DFT results

formula  space group  case  theory  remark  result
intermetallic Mg5Rh4Pt  P4/mmm, #123  -  r²SCAN+SOC  -  D(E) averaged from about 0.4 eV below to about 0.4 eV above E_F 0.516 states/eV per atom
Hf4RhCu  P4/mmm  -  r²SCAN+SOC  -  D(E) averaged from about 0.4 eV below to about 0.4 eV above E_F 0.650 states/eV per atom
intermetallic Mg2ZnGa9  P4/mmm, #123  -  PBEsol  -  D(E) averaged from about 0.4 eV below to about 0.4 eV above E_F 0.357 states/eV per atom
CaIrPtSi2 (calcium iridium platinum silicide)  Cmme, #67  Ru-on-Ir substitution (Ru_Ir), site fraction 1/6  PBEsol  -  D(E) averaged from about 0.4 eV below to about 0.4 eV above E_F 0.385 states/eV per atom
intermetallic MgPd6Ga8  R-3, #148  -  r²SCAN+SOC  -  D(E) averaged from about 0.4 eV below to about 0.4 eV above E_F 0.260 states/eV per atom
Sr2FeAlO6 (strontium iron aluminum oxide)  P4/mmm, #123  -  r2SCAN  -  D(E) averaged from about 0.4 eV below to about 0.4 eV above E_F 0.270 states/eV per atom; spin polarization ratio near the Fermi energy -35.84 %; largest single-site spin moment (m_max) 2.926 μB
intermetallic CoCu  P3m1, #156  Ni-on-Cu substitution (Ni_Cu) (site 4 of 4), with 25% nickel  PBEsol  -  D(E) averaged from about 0.4 eV below to about 0.4 eV above E_F 0.865 states/eV per atom; spin polarization ratio near the Fermi energy -46.08 %; total spin magnetic moment of the cell 6.564 μB; largest single-site spin moment (m_max) 1.680 μB
intermetallic CrFe4Rh  F-43m, #216  neutral Fe-site vacancy (V_Fe), 24 atoms/cell  LDA  doubtful  D(E) averaged from about 0.4 eV below to about 0.4 eV above E_F 1.226 states/eV per atom; spin polarization ratio near the Fermi energy 9.55 %; total spin magnetic moment of the cell 18.27 μB; largest single-site spin moment (m_max) 1.864 μB
intermetallic Pd3In  Pm-3m, #221  Sn-on-In substitution (Sn_In), site fraction 1/8  rev-vdW-DF2  -  D(E) averaged from about 0.4 eV below to about 0.4 eV above E_F 0.737 states/eV per atom
Co3Ga2Ge2  Immm  Rh substituting for Co (8-fold site), 16.7% Rh  HSE06  -  D(E) averaged from about 0.4 eV below to about 0.4 eV above E_F 0.264 states/eV per atom; spin polarization ratio near the Fermi energy -14.07 %; total spin magnetic moment of the cell 4.344 μB; largest single-site spin moment (m_max) 1.182 μB
intermetallic Ti2CoAl  Cm, #8  vanadium-on-Ti substitution (3-fold site), site fraction 1/18  r2SCAN  -  D(E) averaged from about 0.4 eV below to about 0.4 eV above E_F 0.854 states/eV per atom; spin polarization ratio near the Fermi energy -10.14 %
YSc2Hf3C6  C2/m  -  HSE06  -  D(E) averaged from about 0.4 eV below to about 0.4 eV above E_F 0.396 states/eV per atom